Calculated properties

- chalcopyrite silver thioaluminate (I-42d): r²SCAN+rVV10 formation energy -0.9 eV per atom
- SiWZr (Pnma): r2SCAN formation energy -0.7 eV per atom
- Ag2NiY2 (I4/mmm): r2SCAN formation energy -0.3 eV per atom
- Y5Ge4Te (Pmmn): r2SCAN formation energy -1.1 eV per atom
- KNaGaAlF6 (R3m): r2SCAN formation energy -3.1 eV per atom
- LiNaO4W (P4122): r2SCAN formation energy -2.4 eV per atom
- LiTa2N3 (Pmmn): r2SCAN formation energy -1.3 eV per atom
- Ni6ZnGa5 (P-3m1): r2SCAN formation energy -0.4 eV per atom
- Ag8Te (P4/nmm): r²SCAN+rVV10 formation energy 0.0 eV per atom
- B4F2Ti3 (P-3m1): r2SCAN formation energy -1.8 eV per atom
- Ag7Bi8Cl48Cs16Rh (Fm-3m): HSEsol formation energy -1.5 eV per atom
- Al12W (Im-3): PBEsol formation energy -0.1 eV per atom
- Ba23Mo8O48Sn (P1): r²SCANh formation energy -2.7 eV per atom
- Ir2O6Sc (P-31m): r2SCAN formation energy -1.6 eV per atom
- Al7Nb2Zn (Amm2): r2SCAN formation energy -0.3 eV per atom
- In2S2Se (P-3m1): r2SCAN formation energy -0.7 eV per atom